Calculated properties

At the PET-OMat-S (machine-learned potential) level, K3ClBr2 (space group P-6m2) shows an E_f of -1.91 eV atom⁻¹.